Simulation summary

Q: What does an independent-particle absorption spectrum (r2SCAN, shifted to HSE06's gap) give for Dy3InSe6 (space group Pnnm, orthorhombic) (gap: HSE06, wavelength: 589, thickness: 500) (remark: 4f levels left out)?
A: The calculated height of the onset of absorption above the band gap is 0.43 eV, the refractive index at 589 nm is 3.37 and the birefringence at 589 nm is 0.158.

Q: What does an independent-particle absorption spectrum (r2SCAN, shifted to HSE06's gap) give for Ba2ZrNbO6 (space group P-6m2, hexagonal) (gap: HSE06, wavelength: 589, thickness: 500)?
A: The calculated height of the onset of absorption above the band gap is 0.58 eV, the refractive index at 589 nm is 2.50 and the birefringence at 589 nm is 0.214.

Task: estimate the an independent-particle absorption spectrum (r2SCAN, shifted to G0W0's gap) result for CsGa4O(OH)3F8 (space group Cm) (gap: G0W0, wavelength: 589, thickness: 500).
Answer: calculated height of the onset of absorption above the band gap 0.54 eV, refractive index at 589 nm 1.46 and birefringence at 589 nm 0.016

Task: estimate the an independent-particle absorption spectrum (r2SCAN, shifted to HSE06's gap) result for Ba4Sr4Y4Al3SiO17N2F (space group Cm) (gap: HSE06, wavelength: 589, thickness: 500).
Answer: calculated height of the onset of absorption above the band gap 0.74 eV, refractive index at 589 nm 1.97 and birefringence at 589 nm 0.020